First-principles data

According to r²SCAN+rVV10, Cs2NiSb2 (Cmcm) has an electron occupation of the 5p subshell per cesium atom of 6.0, a Cs 5p-band center vs. VBM (occupied states) of -9.76 eV, an electron occupation of the 3d subshell per nickel atom of 9.0, a Ni 3d-band center vs. VBM (occupied states) of -0.92 eV, an electron occupation of the 5s subshell per antimony atom of 1.7 and a Sb 5s-band center vs. VBM (occupied states) of -8.88 eV.

According to r²SCAN+rVV10, As2Cs2PbS6 (P-3m1) has an electron occupation of the 5p subshell per cesium atom of 6.0, a DOS-weighted average of E − EF over occupied Cs 5p states of -7.67 eV, an electron occupation of the 6s subshell per lead atom of 1.5, a DOS-weighted average of E − EF over occupied Pb 6s states of -8.32 eV, an electron occupation of the 6p subshell per lead atom of 1.8 and an electron occupation of the 4s subshell per arsenic atom of 1.7.

At the DFT-r2SCAN level, LaNi2Sc (R-3m) shows an electron occupation of the 3d subshell per nickel atom of 8.9 and a DOS-weighted average of E − EF over occupied Ni 3d states of -1.72 eV.

At the r²SCAN+U level, Li3MnO6Sb (C2) shows an electron occupation of the 2p subshell per oxygen atom of 5.1 and an O 2p-band center vs. VBM (occupied states) of -2.06 eV.

According to DFT-r2SCAN, InIrRuY2 (Imm2) has an electron occupation of the 4d subshell per yttrium atom of 2.0, a DOS-weighted average of E − EF over occupied Y 4d states of -2.37 eV, an electron occupation of the 4d subshell per ruthenium atom of 7.5, a DOS-weighted average of E − EF over occupied Ru 4d states of -2.04 eV, an electron occupation of the 5d subshell per iridium atom of 8.0 and a DOS-weighted average of E − EF over occupied Ir 5d states of -2.78 eV.

According to DFT-r2SCAN, Fr2RbCmF6 (Fm-3m) has an electron occupation of the 2p subshell per fluorine atom of 5.7 and a F 2p-band center vs. VBM (occupied states) of -3.37 eV.

According to r²SCAN+rVV10, C6H20Cl4N4 (C2/m) has an electron occupation of the 3p subshell per chlorine atom of 5.7 and a Cl 3p-band center vs. VBM (occupied states) of -0.86 eV.

At the DFT-r2SCAN level, AgBa2Mg4Sn3 (P-4m2) shows an electron occupation of the 5p subshell per tin atom of 4.3 and a DOS-weighted average of E − EF over occupied Sn 5p states of -1.88 eV.

At the r²SCAN+rVV10 level, ordered Rb0.5Na0.5CaI3 (R3) shows an electron occupation of the 4p subshell per rubidium atom of 6.0, a Rb 4p-band center vs. VBM (occupied states) of -9.59 eV, an electron occupation of the 5p subshell per iodine atom of 5.7 and an I 5p-band center vs. VBM (occupied states) of -1.03 eV.

At the r²SCAN+rVV10 level, GaLaP (C2/m) shows an electron occupation of the 5d subshell per lanthanum atom of 2.0, an electron occupation of the 4f subshell per lanthanum atom of 0.2, a DOS-weighted average of E − EF over occupied La 4f states of -1.97 eV, an electron occupation of the 4s subshell per gallium atom of 1.2, a DOS-weighted average of E − EF over occupied Ga 4s states of -5.82 eV and an electron occupation of the 4p subshell per gallium atom of 1.8.

According to DFT-r2SCAN, BaNd2O10Ti3 (Cmcm) has an electron occupation of the 5p subshell per barium atom of 5.9, a Ba 5p-band center vs. VBM (occupied states) of -10.34 eV, an electron occupation of the 5d subshell per neodymium atom of 1.2, a Nd 5d-band center vs. VBM (occupied states) of -2.80 eV, an electron occupation of the 3d subshell per titanium atom of 2.0 and a Ti 3d-band center vs. VBM (occupied states) of -3.05 eV.

According to DFT-r2SCAN, Ag5O6Se (C2/m) has an electron occupation of the 4d subshell per silver atom of 9.8, a DOS-weighted average of E − EF over occupied Ag 4d states of -2.84 eV, an electron occupation of the 4p subshell per selenium atom of 1.5, a DOS-weighted average of E − EF over occupied Se 4p states of -7.35 eV, an electron occupation of the 2p subshell per oxygen atom of 4.9 and a DOS-weighted average of E − EF over occupied O 2p states of -3.91 eV.

At the DFT-r2SCAN level, Ho3Ir2Ge3 (Cmcm) shows an electron occupation of the 4p subshell per germanium atom of 2.9 and a DOS-weighted average of E − EF over occupied Ge 4p states of -3.24 eV.

At the r²SCAN+rVV10 level, AlLiP2Se6 (C2) shows an electron occupation of the 3p subshell per aluminum atom of 1.8, an electron occupation of the 3p subshell per phosphorus atom of 3.0, an electron occupation of the 4p subshell per selenium atom of 4.4 and a Se 4p-band center vs. VBM (occupied states) of -2.25 eV.

At the r²SCAN+rVV10 level, C12H6Cl2N4O5 (P-1) shows an electron occupation of the 2p subshell per nitrogen atom of 2.3, a N 2p-band center vs. VBM (occupied states) of -6.46 eV, an electron occupation of the 3p subshell per chlorine atom of 5.0 and a Cl 3p-band center vs. VBM (occupied states) of -2.83 eV.

At the r²SCAN+rVV10 level, C17H18O3 (Cc) shows an electron occupation of the 2p subshell per carbon atom of 2.8, a C 2p-band center vs. VBM (occupied states) of -4.64 eV, an electron occupation of the 1s subshell per hydrogen atom of 0.7, a H 1s-band center vs. VBM (occupied states) of -5.42 eV, an electron occupation of the 2p subshell per oxygen atom of 4.5 and an O 2p-band center vs. VBM (occupied states) of -3.63 eV.